Simulation summary

Compound	System	Theory	⁶⁷Zn electric quadrupole coupling e²qQ/h [MHz]	η	Atomic spin population (Voronoi partitioning) [electrons]	net s-electron spin within the atom's projector augmented-wave sphere [electrons]	N<sub>d</sub>↑ − N<sub>d</sub>↓ in the atom's PAW sphere [electrons]
zinc(II) oxide	pair made of the zinc vacancy and copper replacing zinc, charge -1, spin 1, about Cs symmetry, nucleus: Zn with 4 O at 1.95 to 2.02 Å, 3.26 Å from the atom with the most spin, mean of 2 alike	HSE06 hybrid DFT	10.0	0.06	0.003	-0.001	0.004